Computed values

We ran DFT (LDA) on CdHg$_{3}$STe$_{3}$ (R3m, #160) and found that its elastic constant C$_{44}$ is 10.69 GPa, its Voigt-Reuss-Hill Poisson ratio ν$_{VRH}$ is 0.377, its longitudinal wave velocity of the polycrystalline aggregate is 2.989 km/s, its transverse elastic wave velocity in the polycrystal is 1.327 km/s and its Θ$_{D}$ (elastic) is 141.4 K. We ran DFT-r2SCAN on scheelite CaWO$_{4}$ and found that its elastic constant C$_{44}$ is 34.14 GPa, its highest zone-center phonon frequency of the computed cell is 922.4 cm^-1, its Voigt-Reuss-Hill Poisson ratio ν$_{VRH}$ is 0.305, its longitudinal wave velocity of the polycrystalline aggregate is 4.720 km/s, its transverse elastic wave velocity in the polycrystal is 2.498 km/s and its Θ$_{D}$ (elastic) is 352.8 K. Experiment gives it a C44 of 33.5 GPa (tetragonal, single crystal, 298 K), a Poisson's ratio of 0.293 (tetragonal, 295 K, Hill average of single-crystal elastic constants), a longitudinal speed of sound of 4.553 km/s (tetragonal, 295 K, Hill average of single-crystal elastic constants), a transverse speed of sound of 2.466 km/s (tetragonal, 293 K, Hill average of measured adiabatic single-crystal elastic constants) and a Debye temperature of 349.5 K (tetragonal, 293 K, from elastic constants, Hill average of single-crystal elastic constants). When AgSnBi (F-43m, #216) is calculated with DFT-PBEsol, the elastic constant C$_{44}$ is 4.56 GPa, the Voigt-Reuss-Hill Poisson ratio ν$_{VRH}$ is 0.442, the longitudinal wave velocity of the polycrystalline aggregate is 2.881 km/s, the transverse elastic wave velocity in the polycrystal is 0.932 km/s and the Θ$_{D}$ (elastic) is 105.9 K. We ran PET-OMAD-S (machine-learned potential) on MgSnCu$_{3}$Ag (R3m, #160) and found that its elastic constant C$_{44}$ is 39.62 GPa, its Voigt-Reuss-Hill Poisson ratio ν$_{VRH}$ is 0.314, its longitudinal wave velocity of the polycrystalline aggregate is 4.403 km/s, its transverse elastic wave velocity in the polycrystal is 2.293 km/s and its Θ$_{D}$ (elastic) is 307.5 K. We ran HISS on CaThF$_{6}$ (Fm-3m, #225) and found that its elastic constant C$_{44}$ is 7.05 GPa and its Voigt-Reuss-Hill Poisson ratio ν$_{VRH}$ is 0.330. When WCu2Ni (P4/mmm) is calculated with DFT-HSE06, the elastic constant C$_{44}$ is 56.90 GPa. When Ti2NbZn (Fm-3m) is calculated with DFT-PBEsol, the elastic constant C$_{44}$ is 61.27 GPa, the direction-averaged Drude plasma frequency is 3.986 eV, the ρ$_{0λ}$ averaged over transport directions is 10.21 10⁻¹⁶ Ω m², the Voigt-Reuss-Hill Poisson ratio ν$_{VRH}$ is 0.368, the longitudinal wave velocity of the polycrystalline aggregate is 5.330 km/s and the transverse elastic wave velocity in the polycrystal is 2.438 km/s. When HgGaS2 (I4/mcm) is calculated with PET-OMAD-S (machine-learned potential), the elastic constant C$_{44}$ is 16.17 GPa, the Voigt-Reuss-Hill Poisson ratio ν$_{VRH}$ is 0.284, the longitudinal wave velocity of the polycrystalline aggregate is 3.296 km/s, the transverse elastic wave velocity in the polycrystal is 1.809 km/s and the Θ$_{D}$ (elastic) is 216.4 K. When Ag$_{2}$HgGeSe$_{4}$ (I-42m, #121) is calculated with DFT-PBEsol, the elastic constant C$_{44}$ is 21.14 GPa, the Voigt-Reuss-Hill Poisson ratio ν$_{VRH}$ is 0.381, the longitudinal wave velocity of the polycrystalline aggregate is 3.423 km/s, the transverse elastic wave velocity in the polycrystal is 1.502 km/s and the Θ$_{D}$ (elastic) is 170.8 K. We ran SevenNet-0+D3(BJ) (machine-learned potential) on RbGaSbH (P3m1, #156) and found that its elastic constant C$_{44}$ is 12.49 GPa, its Voigt-Reuss-Hill Poisson ratio ν$_{VRH}$ is 0.317, its longitudinal wave velocity of the polycrystalline aggregate is 3.108 km/s, its transverse elastic wave velocity in the polycrystal is 1.609 km/s and its Θ$_{D}$ (elastic) is 179.9 K. When Nb6CN2 (P-31m) is calculated with MACE-MPA-0 (machine-learned potential), the elastic constant C$_{44}$ is 74.22 GPa, the highest zone-center phonon frequency of the computed cell is 529.3 cm^-1, the E$_{mix}$ (ref. Nb$_{2}$N and Nb$_{2}$C, both P-31m) is 21.92 meV atom⁻¹, the Voigt-Reuss-Hill Poisson ratio ν$_{VRH}$ is 0.365, the longitudinal wave velocity of the polycrystalline aggregate is 6.668 km/s and the transverse elastic wave velocity in the polycrystal is 3.070 km/s. We ran MACE-MPA-0 (machine-learned potential) on Ta3N2S (P63/mmc) and found that its elastic constant C$_{44}$ is 130.7 GPa, its Voigt-Reuss-Hill Poisson ratio ν$_{VRH}$ is 0.378, its longitudinal wave velocity of the polycrystalline aggregate is 5.589 km/s, its transverse elastic wave velocity in the polycrystal is 2.479 km/s and its Θ$_{D}$ (elastic) is 362.2 K. When Zn$_{2}$InPN$_{4}$ (I-4, #82) is calculated with PET-OMAD-S (machine-learned potential), the elastic constant C$_{44}$ is 102.5 GPa, the Voigt-Reuss-Hill Poisson ratio ν$_{VRH}$ is 0.309, the longitudinal wave velocity of the polycrystalline aggregate is 6.696 km/s, the transverse elastic wave velocity in the polycrystal is 3.519 km/s and the Θ$_{D}$ (elastic) is 518.8 K. We ran PET-OMat-S (machine-learned potential) on CaCu$_{2}$SiAs (I4mm, #107) and found that its elastic constant C$_{44}$ is 51.52 GPa, its Voigt-Reuss-Hill Poisson ratio ν$_{VRH}$ is 0.267, its longitudinal wave velocity of the polycrystalline aggregate is 5.248 km/s, its transverse elastic wave velocity in the polycrystal is 2.960 km/s and its Θ$_{D}$ (elastic) is 381.3 K. When LiScNiSi (F-43m) is calculated with BLYP, the elastic constant C$_{44}$ is 70.39 GPa, the Voigt-Reuss-Hill Poisson ratio ν$_{VRH}$ is 0.258, the longitudinal wave velocity of the polycrystalline aggregate is 6.627 km/s, the transverse elastic wave velocity in the polycrystal is 3.784 km/s and the Θ$_{D}$ (elastic) is 522.6 K. We ran PET-OMat-S (machine-learned potential) on CdZn$_{4}$Se$_{2}$Te$_{3}$ (R3m, #160) and found that its elastic constant C$_{44}$ is 17.09 GPa, its Voigt-Reuss-Hill Poisson ratio ν$_{VRH}$ is 0.301, its longitudinal wave velocity of the polycrystalline aggregate is 3.622 km/s, its transverse elastic wave velocity in the polycrystal is 1.933 km/s and its Θ$_{D}$ (elastic) is 210.7 K.